r2SCAN+rVV10 predicts that the monoclinic Bi$_{3}$SbTe$_{2}$(1 1 0) surface (space group C2/c) has a surface energy of 0.30 J/m². DFT-r2SCAN predicts that the monoclinic aluminum titanium oxide Al$_{2}$TiO$_{5}$(3 1 $\bar{4}$) surface (space group Cc) has a surface energy of 1.71 J/m². DFT-r2SCAN gives the orthorhombic Y$_{3}$BO$_{6}$(2 2 1) surface (space group Cmc2$_{1}$) a surface energy of 1.10 J/m². DFT-r2SCAN gives the rhombohedral TlBa$_{4}$InTa$_{2}$O$_{12}$(10$\bar{1}$7) surface (space group R$\bar{3}$) a surface energy of 1.11 J/m². DFT-r2SCAN gives the (10-12) surface of Hf2BN (space group P-6m2) a surface energy of 2.50 J/m². DFT-r2SCAN predicts that the cubic barium zinc germanide Ba$_{4}$Zn$_{4}$Ge$_{19}$(1 0 0) surface (space group I$\bar{4}$3m) has a surface energy of 0.79 J/m². DFT-PBEsol gives the MAX-phase Cr$_{2}$GeC(10$\bar{1}$1) surface a surface energy of 1.92 J/m². DFT (LDA) predicts that a (0001) slab of rhombohedral Zr$_{2}$W$_{3}$Re intermetallic (space group R$\bar{3}$m) has a surface energy of 3.43 J/m². DFT-r2SCAN gives the (10-1) surface of Lu2GeO5 (space group C2/c) a surface energy of 1.06 J/m². DFT-r2SCAN gives the orthorhombic calcium molybdenum oxide Ca$_{3}$Mo$_{2}$O$_{9}$(1 0 3) surface (space group Pnma) (remark: perhaps lowered by a distortion) a surface energy of 0.48 J/m². DFT-r2SCAN gives the (1-20) surface of Tl2Mg12Zn12Te13Se13 (space group P1) a surface energy of 0.44 J/m². DFT-r2SCAN gives the orthorhombic barium magnesium telluride Ba$_{2}$MgTe$_{3}$(1 1 1) surface (space group Pnma) a surface energy of 0.45 J/m².